First-principles data

DFT-r2SCAN run on SrRh2Se4 in P21/m finished: calculated band gap Eg = 0.93 eV
DFT-HSE06 run on NaBaTaReO6 in P4/nmm finished: calculated band gap Eg = 1.05 eV
DFT-r2SCAN run on NbV4Ga3 in Im-3m finished: calculated band gap Eg = 0.00 eV
DFT-HSE06 run on ilmenite-type CuVO3 in R-3 finished: calculated band gap Eg = 1.45 eV